{"formula": "anatase cell of 16 TiO₂ units with 3 P and 1 Li occupying Ti positions", "case": "space group P1, fully optimized lattice, most stable atomic arrangement found", "xc": "r2SCAN+rVV10", "remark": "not checked against measurements", "effective coordination number of P": 4, "largest displacement of P from its ideal site [Å]": 1.04, "mean bond length of Li [Å]": 2.054, "shortest bond of Li [Å]": 1.995, "effective coordination number of Li": 4.5, "largest displacement of Li from its ideal site [Å]": 0.40}